First-principles data

With DFT (PBEsol), we obtain for SiC (space group Pnnm) a wavenumber of the lowest-lying optical phonon at the Brillouin zone centre (negative if imaginary) of 191.7 1/cm.
Calculations on zinc metagermanate ilmenite with rigid-ion Morse (force field) yield a V/N of 10 A^3/atom.